1. ScCuSe2 in R-3m, No. 166: HSE06 computed E_gap 2.00 eV
2. Ba2LuRuO6 in Fm-3m, No. 225, relaxed from Fm-3m: SOGGA computed E_gap 0.00 eV
3. W3Se5Te in Cm, No. 8: HSE06+D3(BJ) computed E_gap 1.46 eV
4. V8Cd in I4/mmm: SCAN+rVV10 computed E_gap 0.00 eV